Calculated properties

[GGA-PBEsol] ScZrCu6 [P4/mmm]: lowest ω_opt(Γ) (< 0 if imaginary) = -58.33 1/cm
[GGA-PBEsol] AcZn2VN4 [I-42m], +1% uniaxial strain along [001]: lowest ω_opt(Γ) (< 0 if imaginary) = 134.5 1/cm, mean electronic dielectric constant ε_∞ = 9.308, directionally averaged long-wavelength refractive index = 3.051